Relaxed structures from a DFT study of an extra F atom in amorphous Ru72B28

They can include metastable forms, forms that only their symmetry keeps from distorting, and reference structures, such as a clean host or a free molecule. Many lattices were held, and may come from another functional. Learned potentials proposed many of the starting structures, and made any amorphous part.

A cell of the glass after its guest was taken out (30 B and 78 Ru atoms), relaxed in r2SCAN:
108
Lattice="11.254 -0.0861 0.1112 -0.0839 10.5414 -0.0226 0.1088 -0.0216 10.7288" pbc="T T T"
Ru 10.786 6.663 0.112
Ru 6.982 3.344 0.221
B 5.681 7.256 0.172
Ru 2.932 3.383 0.326
Ru 4.939 1.406 0.445
Ru 6.018 9.483 0.365
Ru 2.163 0.815 0.875
B 2.544 7.593 0.882
B 10.488 2.153 0.953
B 8.186 5.422 1.096
Ru 0.823 8.893 1.104
B 8.746 2.663 1.24
Ru 1.55 5.602 1.537
B 7.916 9.995 1.471
Ru 10.1 4.714 1.848
Ru 6.272 6.024 1.821
Ru 4.398 7.854 1.782
Ru 9.428 8.5 1.772
Ru 7.146 1.298 1.962
Ru 0.871 2.992 2.016
Ru 5.048 3.625 2.082
Ru 11.005 0.322 2.208
B 10.874 6.799 2.217
B 2.93 4.141 2.325
Ru 4.174 10.284 2.369
Ru 6.906 8.498 2.745
B 5.217 1.607 2.763
Ru 7.656 3.945 2.774
Ru 3.08 2.044 3.006
Ru 9.717 2.33 3.103
Ru 8.558 6.405 3.103
Ru 2.123 7.7 3.093
Ru 1.755 10.228 3.171
Ru 3.893 5.799 3.321
Ru 8.747 10.4 3.53
Ru 11.041 8.51 3.736
B 5.777 4.689 3.832
B 0.099 3.693 3.902
Ru 0.154 5.966 3.898
Ru 6.06 0.187 4.288
Ru 4.235 8.354 4.334
Ru 0.714 1.675 4.389
Ru 2.152 4.071 4.396
Ru 6.306 6.658 4.515
Ru 5.132 2.759 4.611
Ru 7.687 2.062 4.659
Ru 9.465 4.407 4.654
B 6.648 8.825 4.839
Ru 3.562 0.431 4.929
Ru 8.688 8.122 4.998
B 9.72 1.244 5.082
Ru 1.741 8.994 5.418
B 8.191 6.106 5.453
Ru 2.316 6.513 5.451
Ru 10.599 10.01 5.732
Ru 7.074 4.299 5.763
Ru 4.49 5.086 5.821
Ru 7.857 10.394 6.049
Ru 0.225 3.928 6.2
Ru 10.917 7.335 6.25
B 4.326 7.352 6.275
B 11.02 1.594 6.431
Ru 3.379 2.647 6.549
B 2.341 4.654 6.579
Ru 5.451 9.171 6.613
Ru 1.677 0.655 6.703
Ru 5.889 1.431 6.692
Ru 9.172 2.638 6.729
B 5.425 3.495 6.935
B 8.404 7.261 6.955
B 9.287 8.907 7.037
B 3.964 0.541 7.148
Ru 9.342 5.231 7.148
Ru 6.291 6.632 7.177
B 1.566 7.611 7.284
B 7.691 1.187 7.798
Ru 3.06 9.177 7.837
Ru 3.334 6.368 7.901
Ru 0.443 9.297 7.932
B 5.023 4.972 7.977
Ru 0.619 5.821 8.07
Ru 9.608 0.352 8.186
Ru 0.341 2.225 8.331
Ru 7.366 3.276 8.372
Ru 7.47 8.861 8.355
B 10.455 3.939 8.53
Ru 2.358 3.903 8.59
B 7.894 6.514 8.64
Ru 9.789 7.492 8.681
Ru 5.249 0.033 8.881
Ru 4.812 2.951 8.903
Ru 2.811 1.243 8.951
Ru 5.091 8.017 9.017
Ru 6.264 5.428 9.648
Ru 1.806 7.719 9.642
Ru 7.349 0.993 9.933
Ru 9.48 2.379 9.877
Ru 8.97 4.981 9.859
B 1.801 5.612 9.976
B 11.077 8.686 10.074
Ru 11.288 0.292 10.292
B 1.329 2.178 10.307
Ru 0.347 4.067 10.317
Ru 8.909 9.619 10.32
Ru 3.82 6.02 10.61
Ru 3.545 9.52 10.618
B 4.997 4.089 10.736
Ru 7.91 7.331 10.725

A cell of the glass with one added F atom (30 B, 1 F and 78 Ru atoms), relaxed in r2SCAN:
109
Lattice="11.254 -0.0861 0.1112 -0.0839 10.5414 -0.0226 0.1088 -0.0216 10.7288" pbc="T T T"
B 4.964 4.274 0.116
Ru 7.058 3.427 0.176
Ru 10.811 6.73 0.211
Ru 6.055 9.347 0.212
Ru 3.007 3.346 0.438
Ru 4.855 1.182 0.56
Ru 2.14 0.836 0.884
B 2.584 7.599 0.863
B 8.125 5.208 1.033
Ru 0.877 9.018 1.147
B 10.437 2.342 1.199
B 7.887 10.182 1.282
B 8.678 2.585 1.402
Ru 1.666 5.632 1.529
Ru 6.027 5.757 1.473
Ru 4.508 7.737 1.728
Ru 9.447 8.672 1.693
Ru 10.173 4.817 1.919
Ru 7.07 1.349 2.09
Ru 0.894 3.097 2.117
Ru 5.1 3.428 2.106
Ru 10.986 0.488 2.212
B 10.536 6.867 2.308
B 2.962 4.108 2.396
Ru 4.078 10.102 2.461
Ru 8.32 6.58 2.619
Ru 6.901 8.732 2.622
Ru 7.601 4.006 2.805
B 5.123 1.408 2.898
Ru 3.079 2.001 3.054
Ru 2.27 7.794 3.079
Ru 9.673 2.538 3.297
Ru 3.956 5.721 3.342
Ru 1.688 10.317 3.253
Ru 8.794 10.409 3.512
Ru 11.111 8.512 3.659
Ru 0.408 6.084 3.808
B 5.702 4.527 3.888
B 11.256 3.785 4.034
Ru 6.378 6.546 4.208
Ru 6.127 0.015 4.27
Ru 2.157 4.103 4.382
Ru 4.381 8.234 4.378
Ru 0.546 1.75 4.462
Ru 9.377 5.02 4.574
Ru 7.634 1.983 4.708
Ru 5.081 2.661 4.677
Ru 8.747 7.993 4.759
B 6.678 8.638 4.922
Ru 3.702 0.292 5.02
B 2.529 2.1 5.091
B 9.615 1.173 5.175
Ru 2.443 6.487 5.369
Ru 1.74 8.976 5.429
B 7.946 6.199 5.582
Ru 10.539 9.921 5.636
Ru 7.036 4.186 5.715
Ru 4.518 5.074 5.937
Ru 0.181 4.847 5.986
Ru 7.859 10.251 6.059
Ru 10.851 7.267 6.293
Ru 9.639 2.936 6.402
B 10.969 1.319 6.548
B 4.274 7.493 6.488
Ru 5.439 9.322 6.555
Ru 1.744 0.707 6.699
Ru 5.998 1.68 6.818
Ru 3.591 2.663 6.817
B 8.428 7.529 6.864
Ru 6.39 6.782 6.984
F 1.551 3.675 7.067
B 4.063 0.567 7.193
Ru 9.072 5.408 7.23
B 1.424 7.603 7.29
B 9.454 9.073 7.261
B 5.836 3.951 7.413
Ru 3.01 9.186 7.772
Ru 3.114 6.442 7.882
Ru 0.353 9.373 7.912
B 7.379 0.634 7.99
Ru 9.545 0.604 8.093
B 4.473 4.79 8.12
Ru 0.31 2.297 8.313
Ru 7.72 3.021 8.303
Ru 0.344 5.875 8.332
B 10.227 3.839 8.419
Ru 7.401 8.928 8.372
B 7.821 6.623 8.611
Ru 9.739 7.532 8.777
Ru 5.294 0.067 8.914
Ru 2.609 4.045 8.876
Ru 5.042 7.95 8.889
Ru 2.863 1.186 8.981
Ru 5.05 2.835 9.15
Ru 6.258 5.334 9.299
Ru 1.766 7.843 9.641
Ru 9.156 4.979 9.886
Ru 0.114 0.438 10.083
Ru 7.361 1.012 10.112
Ru 9.551 2.356 10.078
B 1.682 5.766 10.054
B 1.42 2.23 10.246
B 11.032 8.739 10.174
Ru 8.978 9.679 10.235
Ru 0.385 4.048 10.445
Ru 3.831 6.014 10.444
B 5.797 7.159 10.684
Ru 3.563 9.476 10.664
Ru 7.965 7.264 10.782
